DFT (r2SCAN) gives Sc6TiIn5 in Cmmm a formation energy from the elements of -0.5 eV/atom.

DFT (r2SCAN) predicts that AgRh₂Sr₅ in I4/mcm has a n(Rh 4d) per atom summed over filled states of 9.0, a Rh 4d-band center vs. EF (occupied states) of -1.58 eV, a n(Ag 4d) per atom summed over filled states of 9.9 and an Ag 4d-band center vs. EF (occupied states) of -4.89 eV.